Calculated properties

AlN in P63mc, wurtzite structure, in shear on (0001) along [1-100], other stresses relaxed; r²SCAN (remark: this method missed its lab check); theoretical shear strength at the first true-stress peak: 22.1 GPa; normalized ideal shear strength τ_max/G: 0.178
NiAl in Pm-3m, in shear on (110) along [1-11], other stresses relaxed; GGA-PBEsol (remark: the same calculation in r2SCAN missed its lab check); theoretical shear strength at the first true-stress peak: 9.25 GPa